Computed values

formula; case; functional; remark; soft-mode wavenumber along a [cm⁻¹]; wavenumber of the soft transverse optical phonon polarised along b [cm⁻¹]; soft-mode wavenumber along c [cm⁻¹]; soft-mode fraction of the ionic dielectric constant along a; Δε_soft/ε_ion along b; fractional soft-mode contribution to ε_ion along c
perovskite (BaTiO3)_8 containing 2 Ba-site Sr and 2 Ti-site Zr; SG Cm, 1 SQS, stress = 0, pseudocubic a ≤ b ≤ c; LDA; "the same calculation in r2SCAN+rVV10 missed its lab check; the cell is polar, so this may be a frozen ferroelectric's response; its symmetry isn't settled"; 122; 122; 135; 0.12; 0.12; 0.12
SrTiO3–SrHfO3 perovskite superlattice with (110) orientation; 2/2 layers, relaxed at zero stress, Pc, referred to pseudocubic axes, a ≤ b; LDA; "the same calculation in r2SCAN+rVV10 missed its lab check; the cell is polar, so this may be a frozen ferroelectric's response; omits the quantum motion that keeps real SrTiO3 non-polar"; 69; 69; 158; 0.10; 0.10; 0.22